{"compound": "InGaZnO4 in the amorphous state", "system": "O atom (bonded to 1 In and 2 Ga; 3.93 Å from the defect) at an O vacancy holding two H (charge +2; as one H on metal and a hydroxyl; the missing O was bonded to 2 In and 1 Zn; nearest metals In at 2.0 Å, In at 2.3 Å, Zn at 2.7 Å, Ga at 3.4 Å and Ga at 3.6 Å)", "method": "LAK on r2SCAN geometries", "remark": "such values missed their lab check; a learned potential made the glass; the structure isn't a minimum in HSE06", "quadrupole coupling C_Q of ¹⁷O [MHz]": 3.86}